DFT results

Crystal & Symmetry & Case & Functional & ω at 50% κ$_{ph}$ accumulation (100 nm grains) [cm-1] & ω at 90% κ$_{ph}$ accumulation (100 nm grains) [cm-1] \\
\hline
NaLiNi(PO$_{4}$)F & P2$_{1}$/c & 300 K & r²SCAN+U & 74 & 216 \\
CdSb$_{2}$ & I4$_{1}$22 & 600 K & r²SCAN+rVV10 & 32 & 76 \\